First-principles data

tetragonal Sn(100) on tetragonal Sr₄As₂O(001), lattice match 2 by r2SCAN+rVV10 (remark: this method failed a lab check: work of separation) -> ideal work of separation 0.867 J m⁻²
orthorhombic NiGe(001) on ZrSi2-type HfGe₂(010) by r2SCAN+rVV10 -> ideal work of separation 2.67 J m⁻², shortest interatomic distance across the interface 2.42 angstrom, work function difference (NiGe minus HfGe₂) 0.618 eV
hexagonal Ta₂AlC(0001) on tetragonal HgCdTe₂(100) [zincblende (110)] by r2SCAN+rVV10 (remark: this method failed a lab check: work of separation) -> ideal work of separation 2.35 J m⁻²
hexagonal Ti₂AlC(0001) on cubic K₂Pt(111) by r2SCAN+rVV10 (remark: this method failed a lab check: work of separation) -> ideal work of separation 1.96 J m⁻²
hexagonal Mg(101̄0) on trigonal Ni₂In₃(101̄0), lattice match 3 by r2SCAN+rVV10 -> ideal work of separation 2.08 J m⁻², shortest interatomic distance across the interface 2.54 angstrom, work function difference (Mg minus Ni₂In₃) -0.689 eV
β-YSF(101̄0) on cubic Si(110) by r2SCAN+rVV10 -> ideal work of separation 0.717 J m⁻², shortest interatomic distance across the interface 1.85 angstrom, interfacial dipole shift -0.774 eV
Ta₂NiS₆ bilayer by r2SCAN+rVV10 (remark: this method failed a lab check: work of separation) -> W_sep 0.325 J m⁻²
fcc Ag(111) on cubic ScNiSb(110), lattice match 3 by r2SCAN+rVV10 (remark: this method failed a lab check: work of separation) -> ideal work of separation 1.88 J m⁻²
orthorhombic Cu₃Sn(021) on cubic TiN(100), lattice match 2 by r2SCAN+rVV10 -> ideal work of separation 1.27 J m⁻², shortest interatomic distance across the interface 2.03 angstrom, work function difference (Cu₃Sn minus TiN) 1.71 eV
Ag(111)/Mg-terminated KMgF₃(001) by r2SCAN+rVV10 (remark: this method failed a lab check: a work of adhesion's change between two substrates) -> ideal work of separation 0.450 J m⁻², work of adhesion (capped at twice the metal surface energy) 0.455 J m⁻², Young–Dupré contact angle 129 °
tetragonal BaCu₂O₂(100) on layered LiNbO₂(0001) by r2SCAN+rVV10 -> ideal work of separation 1.35 J m⁻², shortest interatomic distance across the interface 1.76 angstrom, interfacial dipole shift 1.01 eV
tetragonal WB(001) on mullite-type Bi₂Al₄O₉(010) by r2SCAN+rVV10 (remark: this method failed a lab check: work of separation) -> ideal work of separation 0.624 J m⁻²
L10 NbIr(110) on cubic TiC(100), lattice match 2 by r2SCAN+rVV10 -> ideal work of separation 3.59 J m⁻², shortest interatomic distance across the interface 2.10 angstrom, work function difference (NbIr minus TiC) -0.136 eV
P4/mmm MnIr(110) on Fm-3m LaMg3(110), fit 4 by r2SCAN+rVV10 -> ideal work of separation 3.17 J m⁻², shortest interatomic distance across the interface 2.55 angstrom, work function difference (MnIr minus LaMg₃) 1.30 eV
tetragonal TiAl(101) on orthorhombic TiGe₂(001) by r2SCAN+rVV10 -> ideal work of separation 3.60 J m⁻², shortest interatomic distance across the interface 2.63 angstrom, work function difference (TiAl minus TiGe₂) 0.133 eV
cubic V₃Sn(100) on cubic RbI(100) by r2SCAN+rVV10 (remark: this method failed a lab check: work of separation) -> ideal work of separation 0.740 J m⁻²
fcc Al(110) on tetragonal BAsO₄(100) by r2SCAN+rVV10 (remark: this method failed a lab check: work of separation) -> ideal work of separation 1.57 J m⁻²
rutile RuO₂(100) on orthorhombic CaTiO₃(001) by r2SCAN+rVV10 (remark: this method failed a lab check: work of separation) -> ideal work of separation 1.84 J m⁻²
trigonal Ta₂C(101̄0) on orthorhombic SrSn(001), lattice match 3 by r2SCAN+rVV10 -> ideal work of separation 2.28 J m⁻², shortest interatomic distance across the interface 2.45 angstrom, work function difference (Ta₂C minus SrSn) 0.440 eV
ilmenite-type CaSnO₃(011̄2) on hexagonal MoTe₂(0001), lattice match 2 by r2SCAN+rVV10 -> ideal work of separation 0.416 J m⁻², shortest interatomic distance across the interface 3.24 angstrom, interfacial dipole shift -0.186 eV
cubic YB₁₂(110) on orthorhombic Ag₂BaSnS₄(100) by r2SCAN+rVV10 (remark: this method failed a lab check: work of separation) -> ideal work of separation 1.41 J m⁻²
tetragonal TiAl(101) on ferroelectric orthorhombic ZrO₂(110), lattice match 2 by r2SCAN+rVV10 (remark: this method failed a lab check: work of separation) -> ideal work of separation 1.96 J m⁻²
Cmcm HfSi2(010) on Pbam PbZrO3(001) by r2SCAN+rVV10 (remark: this method failed a lab check: work of separation) -> ideal work of separation 1.76 J m⁻²
cubic HfW₂(110) on cubic BeSe(110) by r2SCAN+rVV10 (remark: this method failed a lab check: work of separation) -> ideal work of separation 2.15 J m⁻²